Computed values

formula; space group; system; method; calculated band gap [eV]
AlB5N6; P3m1; uniaxially strained by +1% along [1-100]; r2SCAN+D3(BJ); 3.92